Compound  Symmetry  Functional  Calculated bandgap energy [eV]
cubic SnOsVLi  F-43m, no. 216  MS2  0.5